Computed values

Task: estimate the r²SCAN result for the point defect La_Sr in SrAg2AlSb [I4mm] (sublattice concentration 1/5).
Answer: DOS within ~0.4 eV of EF 0.265 states/eV per atom

Task: estimate the PBEsol result for the point defect Mn_Cu in CuBiOTe [P4/nmm] (sublattice concentration 1/8).
Answer: DOS within ~0.4 eV of EF 0.165 states/eV per atom, spin polarization near EF -22.00 %, net spin magnetisation per cell 4.559 μB and maximum local spin moment 3.793 μB

Q: What does r²SCAN give for the point defect Al_Sn in white tin (elemental tin) (12.5% Al doping)?
A: The DOS within ~0.4 eV of EF is 0.443 states/eV per atom.

Task: estimate the PBE result for AlAg3 [Pm-3m].
Answer: DOS within ~0.4 eV of EF 0.304 states/eV per atom, free-carrier plasma energy averaged over all directions 8.264 eV, directionally averaged resistivity–mean free path product 8.876 10⁻¹⁶ Ω m² and ΔE_mix vs. Fm-3m Al and Fm-3m Ag -52.63 meV atom⁻¹

Q: What does PBE give for Hf3Nb2C2N3 [Imm2]?
A: The DOS within ~0.4 eV of EF is 0.373 states/eV per atom.

Task: estimate the RPBE result for Ni substituting for W in W [Im-3m] (1 in 32).
Answer: DOS within ~0.4 eV of EF 0.531 states/eV per atom

Task: estimate the r²SCAN result for the point defect Pb_Al in C15 CaAl2 (sublattice concentration 1/16).
Answer: DOS within ~0.4 eV of EF 0.444 states/eV per atom

Task: estimate the PBE result for PbZrSeS2 [Pm] (remark: doubtful: the average over energy may be far from the value at the Fermi level itself, and can even change the other way).
Answer: DOS within ~0.4 eV of EF 0.243 states/eV per atom

Q: What does PBEsol give for the point defect Ta_Sc (site 2 of 2) in Sc6CdIn [P-6m2] (sublattice concentration 1/18) (remark: doubtful: the average over energy may be far from the value at the Fermi level itself, and can even change the other way)?
A: The DOS within ~0.4 eV of EF is 1.317 states/eV per atom.

Q: What does PBEsol give for the point defect Se_N (next to 3 Hf and 3 Ti) in HfTi2N3 [P-3m1] (16.7% Se doping)?
A: The DOS within ~0.4 eV of EF is 0.430 states/eV per atom.

Q: What does r²SCAN give for indium monoantimonide [P4/mmm]?
A: The DOS within ~0.4 eV of EF is 0.521 states/eV per atom.

Task: estimate the MS2 result for the point defect Ga_Al in Nb2CAl [R-3m] (25% Ga doping).
Answer: DOS within ~0.4 eV of EF 0.515 states/eV per atom

Q: What does PBEsol give for the point defect Pb_Sn (site 2 of 2) in Cu5AuSn2 [Amm2] (25% Pb doping)?
A: The DOS within ~0.4 eV of EF is 0.284 states/eV per atom.

Task: estimate the PBEsol result for vanadium at the Ti position in Ti2CGe MAX phase [P63/mmc] (sublattice concentration 1/16).
Answer: DOS within ~0.4 eV of EF 0.449 states/eV per atom

Q: What does r²SCAN give for the point defect Pb_Ga (next to 3 P and 1 Sb) in In2Ga2PSb3 [R3m] (12.5% Pb doping)?
A: The DOS within ~0.4 eV of EF is 0.134 states/eV per atom.

Q: What does PBE give for the point defect In_Au in NaAu2 [Fd-3m] (sublattice concentration 1/16)?
A: The DOS within ~0.4 eV of EF is 0.278 states/eV per atom.

Task: estimate the WC result for C15 lanthanum dialuminide.
Answer: DOS within ~0.4 eV of EF 0.605 states/eV per atom

Q: What does SCAN give for the point defect Nb_W in WMoGe2Si2 [P4mm] (sublattice concentration 1/4)?
A: The DOS within ~0.4 eV of EF is 0.207 states/eV per atom.

Task: estimate the RPBE result for the point defect Se_S[0] (next to 3 Mo) in TiMoS2Se2 [P3m1] (supercell size: 24 atoms).
Answer: DOS within ~0.4 eV of EF 0.307 states/eV per atom

Q: What does RPBE+D3 give for SrAg2As2 [I4/mmm]?
A: The DOS within ~0.4 eV of EF is 0.352 states/eV per atom.

Q: What does PBE give for the point defect V_Ti[0] in ordered Hf0.75Ti0.25N [I4/mmm] (supercell size: 32 atoms)?
A: The DOS within ~0.4 eV of EF is 0.319 states/eV per atom.

Q: What does MS2 give for the point defect V_Ta[0] (site 2 of 2) in ordered Ta0.75Nb0.25C [P-6m2] (supercell size: 32 atoms) (remark: doubtful)?
A: The DOS within ~0.4 eV of EF is 0.292 states/eV per atom.

Q: What does vdW-DF-cx give for Ag substituting for Cd (site 2 of 3) in BaCd11 [I41/amd] (1 in 22) (remark: doubtful: the average over energy may be far from the value at the Fermi level itself, and can even change the other way)?
A: The DOS within ~0.4 eV of EF is 0.259 states/eV per atom.

Task: estimate the PBE result for Zr substituting for Hf in MoSi2-type Hf2Cu [I4/mmm] (1 in 18).
Answer: DOS within ~0.4 eV of EF 0.605 states/eV per atom

Q: What does PBEsol give for the point defect Ag_Ru in NbRuAl2 [I-4m2] (sublattice concentration 1/8)?
A: The DOS within ~0.4 eV of EF is 0.565 states/eV per atom.

Q: What does PBE give for the point defect O_N (site 2 of 4) in Hf6NbN7 [R-3m] (14.3% O doping) (remark: doubtful: the average over energy may be far from the value at the Fermi level itself, and can even change the other way)?
A: The DOS within ~0.4 eV of EF is 0.343 states/eV per atom.

Q: What does rVV10 give for W2CoIr3 [R-3m] (remark: not the ground state)?
A: The DOS within ~0.4 eV of EF is 1.205 states/eV per atom.

Task: estimate the PBE result for the point defect Ga_Si in ZnSiSb2 [P3m1] (25% Ga doping).
Answer: DOS within ~0.4 eV of EF 0.222 states/eV per atom

Q: What does r²SCAN give for TiMo7N8 [P3m1]?
A: The DOS within ~0.4 eV of EF is 0.437 states/eV per atom.

Q: What does PBEsol give for MgCo6Si2Ge4 [P-6m2]?
A: The DOS within ~0.4 eV of EF is 0.523 states/eV per atom.

Q: What does PBE give for ordered Zr0.25Ti0.75N [Pm-3m]?
A: The DOS within ~0.4 eV of EF is 0.414 states/eV per atom.

Q: What does PBEsol give for the point defect C_Si[0] (site 3 of 4) in TaSi4C5 [P3m1] (supercell size: 40 atoms)?
A: The DOS within ~0.4 eV of EF is 0.187 states/eV per atom.